DFT results

compound & system & functional & remark & energy barrier from the adsorbed reactants to the transition state [eV] & ΔETS vs. isolated reactants [eV] & Ea,rev [eV] \\
\hline
OH-terminated SiO2(101) (α-cristobalite, single silanols, 4.9 OH nm⁻²) & etch step (*O)3Si(NH2) + H2O(g) → (*O)2Si(NH2)(OH) + *OH (H2O breaking the Si-O back bond), 1.63 nm² supercell & HSE06-D3(BJ)//r²SCAN+rVV10 with a CCSD(T) cluster correction & r2SCAN+rVV10 missed its lab check on barriers & 1.70 & 1.18 & 0.58 \\